Calculated properties

Compound & Case & Functional & Remark & Result \\
\hline
Ru(0001), with a quarter layer of O in hcp hollows (2×2) & reaction MoCl5 → MoCl4* + Cl* at a full inhibitor layer of (dimethylamino)trimethylsilane (bound by SiMe3(NMe2) → SiC3H9* + C2H6N*; 1.1 per nm²), less one molecule per cell,, 1.76 nm² cell, gas at 10 Pa & transition-state theory on r2SCAN+rVV10 & not checked against measurements; an unconfirmed saddle; other bonds change too; with estimated vibrations & Arrhenius activation energy of the reaction from the adsorbed state (400 °C) 0.49 eV; log10 of the prefactor of the reaction from the adsorbed state in s⁻¹ (400 °C) 13.2; log10 of the rate constant of the reaction from the adsorbed state in s⁻¹ (400 °C) 9.6; log10 of the reverse rate constant in s⁻¹ (400 °C) 6.4; log10 of the forward rate per site in s⁻¹, ignoring the reverse reaction (400 °C) 4.1 \\
OH-covered m-HfO2(-111) (terminal hydroxyls: 2.3 nm⁻², bridging hydroxyls: 2.3 nm⁻²) & reaction [C6H6N]* + HfCl4 → Cl* + [C6H6N]HfCl3 at a full inhibitor layer of aniline (bound by aniline + OH* → C6H6N* + H2O; 4.6 per nm²), 1.31 nm² periodic slab, gas held at 10 Pa & transition-state theory on rev-vdW-DF2//r2SCAN+rVV10 & not checked against measurements; a higher saddle may lie on the way; an unconfirmed saddle; with estimated vibrations & Arrhenius activation energy of the reaction from the adsorbed state (250 °C) 2.99 eV; log10 of the rate constant of the reaction from the adsorbed state in s⁻¹ (250 °C) -17.6; log10 of the reverse rate constant in s⁻¹ (250 °C) -16.1; log10 of the reaction probability per collision (250 °C) -32.3 \\
clean (110) facet of W & reaction Al(iBu)3 → C12H26Al* + H* (by C-H scission; Al(iBu)3 = triisobutylaluminium) at a full inhibitor layer of butanethiol (bound by BuSH → C4H9S* + ½ H2; 6.1 per nm²), less one molecule per cell,, 1.48 nm² periodic slab, gas held at 10 Pa & transition-state theory on rev-vdW-DF2//r2SCAN+rVV10 & not checked against measurements; an unconfirmed saddle; the reference layer relaxed to a lower form; with estimated vibrations & Arrhenius activation energy of the reaction from the adsorbed state (250 °C) 1.11 eV; log10 of the rate constant of the reaction from the adsorbed state in s⁻¹ (250 °C) 1.1; log10 of the reverse rate constant in s⁻¹ (250 °C) 9.1; log10 of the reaction probability per collision (250 °C) -13.1 \\
clean TiN(100) & reaction SiH3(NSi2H6) → SiH2(NSi2H6)* + H* at a full inhibitor layer of aniline (bound by aniline → C6H6N* + ½ H2; 4.5 per nm²), 1.78 nm² periodic slab, gas held at 10 Pa & transition-state theory on r2SCAN+rVV10 & not checked against measurements; its electronic state is in doubt; with estimated vibrations & Arrhenius activation energy of the reaction from the adsorbed state (250 °C) 1.51 eV; log10 of the prefactor of the reaction from the adsorbed state in s⁻¹ (250 °C) 8.5; log10 of the rate constant of the reaction from the adsorbed state in s⁻¹ (250 °C) -6.1 \\
low-cristobalite SiO2(101) carrying 4.9 surface-bound Cl per nm² & reaction Cl* + MoOCl4 → MoOCl5* (bound by one of its O in the place of that Cl), 1.63 nm² periodic slab, gas held at 10 Pa & transition-state theory on rev-vdW-DF2//r2SCAN+rVV10 & this method missed its lab check on sticking probabilities; with estimated vibrations & Arrhenius activation energy of the reaction from the adsorbed state (250 °C) 1.31 eV; log10 of the rate constant of the reaction from the adsorbed state in s⁻¹ (250 °C) -1.3; log10 of the reverse rate constant in s⁻¹ (250 °C) 2.0; log10 of the forward rate per site in s⁻¹, ignoring the reverse reaction (250 °C) -11.1 \\